Calculated properties

optB88-vdW//rev-vdW-DF2 predicts that the reaction MoHCp(CO)3* + O* → MoH(cyclo[CCHCHCHCH])(CO)3* + OH* on Mo(110) precovered with 11.4 O per nm² (slab area 1.75 × 10⁻¹⁴ cm² per cell) (remark: the same calculation in rev-vdW-DF2 missed its lab check on clean surfaces' barriers; the layer has a lower arrangement that the search missed; the barrier may be far too high, as the path may not begin at the reactant's lowest pose; the layer rearranges into a higher form than its reference, and a lower one may exist; the clean surface's cell may differ in width) has an ETS(covered) − ETS(clean), both relative to the gas phase of 2.71 eV.

RPBE//rev-vdW-DF2 predicts that the reaction Ru(dmbd)(CO)3* → Ru(dmbd)(CO)2* + CO* on Al-terminated RuAl(100) precovered with 1.2 dmbd per nm² (1.61 nm² cell, dmbd: 2,3-dimethylbutadiene) (remark: the barrier may be far too high, as the path may not begin at the reactant's lowest pose; the saddle has no imaginary mode on a rigid slab; it binds differently on the clean surface) has an ETS(covered) − ETS(clean), both relative to the gas phase of 0.73 eV.

r2SCAN+rVV10//rev-vdW-DF2 gives the reaction ScCp2Cl* → Sc(cyclo[CCHCHCHCH])CpCl* + H* on Al/Sc-terminated Al3Sc(111) precovered with 6.9 CH3 per nm² (slab area 2.03 × 10⁻¹⁴ cm² per cell) (remark: the same calculation in rev-vdW-DF2 missed its lab check on clean surfaces' barriers; the barrier may be far too high, as the path may not begin at the reactant's lowest pose; the surface itself rearranges; the layer rearranges into a higher form than its reference, and a lower one may exist; it binds differently on the clean surface) an ETS(covered) − ETS(clean), both relative to the gas phase of 1.90 eV.

rev-vdW-DF2 gives the reaction Ru(acac)2(CO)2* → Ru(acac)2(CO)* + CO* on Ru(0001) precovered with 5.7 CO per nm² (1.59 nm² cell, acac: acetylacetonate) (remark: this method missed its lab check on clean surfaces' barriers; it binds differently on the clean surface) an ETS(covered) − ETS(clean), both relative to the gas phase of 0.17 eV.

r2SCAN+rVV10//rev-vdW-DF2 predicts that I loss from adsorbed CH3CH2I to give C2H5* and I* on Ir(111) after preadsorption of 1.9 C5H5 per nm² (slab area 1.61 × 10⁻¹⁴ cm² per cell) (remark: the same calculation in rev-vdW-DF2 missed its lab check on clean surfaces' barriers; the layer has a lower arrangement that the search missed; the clean surface's cell may differ in width; further bonds break past the saddle) has an ETS(covered) − ETS(clean), both relative to the gas phase of 0.35 eV.

r2SCAN+rVV10//rev-vdW-DF2 predicts that SiH2I2(ads) → SiH2I(ads) + I(ads) on RhSi(011) (MnP structure, b < a < c), Si termination, Si precoverage 12.6 nm⁻² (slab area 1.58 × 10⁻¹⁴ cm² per cell) (remark: the same calculation in rev-vdW-DF2 missed its lab check on clean surfaces' barriers; the search may have missed a lower arrangement of the layer; it binds differently on the clean surface) has an ETS(covered) − ETS(clean), both relative to the gas phase of -0.11 eV.

r2SCAN+rVV10//rev-vdW-DF2 gives SiH4(ads) → SiH3(ads) + H(ads) on iPr-dad-precovered (0.6 nm⁻²) Ni/Si-terminated NiSi(111) (1.54 nm² cell, iPr-dad: 1,4-diisopropyl-1,4-diazabutadiene) (remark: the same calculation in rev-vdW-DF2 missed its lab check on clean surfaces' barriers; the clean surface's cell may differ in width; the clean surface's value is doubtful; it binds differently on the clean surface; the top lies below the separated reactants or products) an ETS(covered) − ETS(clean), both relative to the gas phase of -0.17 eV.

RPBE//rev-vdW-DF2 gives the reaction Ru(chd)(CO)* → Ru(chd)* + CO* on Ru/Si-terminated CsCl-type RuSi(110) precovered with 14.4 Si per nm² (0.97 nm² cell, chd: 1,3-cyclohexadiene) (remark: the saddle has no imaginary mode on a rigid slab) an ETS(covered) − ETS(clean), both relative to the gas phase of 0.23 eV.